Calculated properties

formula & space group & case & method & remark & result \\
\hline
monoclinic HfO$_{2}$ & P2$_{1}$/c & Mg-N pair (Mg$_\text{Hf}$–N$_\text{O}$), charge 0, at a 3-fold site of O, C1 symmetry, local vibrational mode: the only one, mainly a stretch of O-N & r²SCAN & its lab check passed, but had no case like this & isotope shift of the harmonic wavenumber (¹⁵N in place of ¹⁴N at the defect's N) -19.1 cm-1; isotope shift of the harmonic wavenumber (¹⁸O in place of ¹⁶O at an O 1.39 Å from the defect's N) -25.4 cm-1 \\
α-Al$_{2}$O$_{3}$ & - & C-vacancy pair (C$_\text{Al}$–V$_\text{Al}$), charge -3, C3 symmetry, local vibrational mode: the highest of 2, 2-fold degenerate & r²SCAN & its lab check passed, but had no case like this & isotope shift of the harmonic wavenumber (¹³C in place of ¹²C at the defect's C) -31.5 cm-1 \\
cubic In$_{2}$O$_{3}$ & - & N-Si pair (N$_\text{O}$–Si$_\text{In}$), charge 0, C1 symmetry, local vibrational mode: the 4th highest of 7 found about its light atoms & r²SCAN & its lab check passed, but had no case like this; the structure may be metastable in r2SCAN & isotope shift of the harmonic wavenumber (³⁰Si in place of ²⁸Si at the defect's Si) -5.4 cm-1; isotope shift of the harmonic wavenumber (¹⁸O in place of ¹⁶O at a nearby O) -18.3 cm-1 \\
monoclinic ZrO$_{2}$ & P2$_{1}$/c & N-H pair (N$_\text{O}$–H$_\text{i}$), charge +2, at a 3-fold site of O, C1 symmetry, local vibrational mode: the 3rd highest of 3, mainly a stretch of O-N & r²SCAN & its lab check passed, but had no case like this & isotope shift of the harmonic wavenumber (D in place of the defect's H) -4.7 cm-1; harmonic H/D wavenumber ratio (D in place of the defect's H) 1.005; isotope shift of the harmonic wavenumber (¹⁵N in place of ¹⁴N at the defect's N) -15.0 cm-1; isotope shift of the harmonic wavenumber (¹⁸O in place of ¹⁶O at an O 1.48 Å from the defect's N) -20.4 cm-1 \\
Ge & - & O-O pair (O$_\text{i}$–O$_\text{i}$), at the measured lattice, charge 0, Cs symmetry, local vibrational mode: the 4th highest of 4, shared by the defect's O and O & r²SCAN & - & isotope shift of the harmonic wavenumber (¹⁸O in place of ¹⁶O at both of the defect's O) -19.3 cm-1 \\
β-Si3N4 & P63/m & C on Si's site next to C on Si's site, charge +1, Cs symmetry, local vibrational mode: the 4th highest of 5, mainly a stretch of N-C, in a phonon gap & r²SCAN & its lab check passed, but had no case like this; may lie within the host's longitudinal optical band & isotope shift of the harmonic wavenumber (¹³C in place of ¹²C at both of the defect's C) -8.7 cm-1; isotope shift of the harmonic wavenumber (¹⁵N in place of ¹⁴N at an N 1.54 Å from the defect's C) -7.6 cm-1 \\
rutile TiO$_{2}$ & - & H-H pair (H$_\text{i}$–H$_\text{i}$), charge +2, C1 symmetry, local vibrational mode: the 3rd highest of 4, a bend or wag of H across its bond to O & r²SCAN & the perfect host has unstable modes in r2SCAN & isotope shift of the harmonic wavenumber (¹⁸O in place of ¹⁶O at an O 0.98 Å from the defect's H) -1.7 cm-1 \\
4H-SiC & P63mc & N on C's site next to interstitial N, 4H polytype, charge 0, Cs symmetry, local vibrational mode: the highest of 5, shared by the defect's N and N & r²SCAN & - & isotope shift of the harmonic wavenumber (¹⁵N in place of ¹⁴N at both of the defect's N) -40.6 cm-1 \\